With HSE06, we obtain for the (010) surface of C12H8MnN4S2 (C2/c) (ending in 4 H (out of MnH4S2) over 2 C, 2 C, 2 C, 2 C, 2 H, C2N2, 2 H, MnS2 (out of MnH4S2) and 2 C, from the bulk band edges) an electron affinity of 0.87 eV.
Calculations on a (10-10) slab of AlCoY3S7 (P6_3, No. 173) (S termination above S and Y, from the bulk band edges) with r2SCAN yield an electron affinity of 5.05 eV.
With r2SCAN, we obtain for the (211) surface of SrTe3O8 (P42/m) (ending in half a plane of O over Te (out of TeO), O (out of TeO), half a plane of O and SrO, from the bulk band edges) an electron affinity of 3.08 eV.
With HSE06, we obtain for a (10-1) slab of HP2-SiS2 (Si termination above 4 S, from the bulk band edges) an electron affinity of 3.81 eV.